First-principles data

## Si(111) with a full monolayer of CH3 in on-top sites, Cl atom (in ClF, which has no bond to the surface; bonded to F) of reacted ClF3 (split into ClF (with no bond to the surface), CH3F (with CH3 from the slab, with no bond to the surface) and F (on Si)), surface concentration Γ = 0.87 nm⁻²
HSE06 ΔSCF on r2SCAN+rVV10 geometries results
remark: other products may be lower; less sure, as electrons probably drifted into a level that the hole pulls down; a charge-transfer final state, so the main line may lie higher
Cl 2p3/2 binding energy (referenced to the vacuum level of the adsorbate-free surface, calibrated to one measured line): 204.15 eV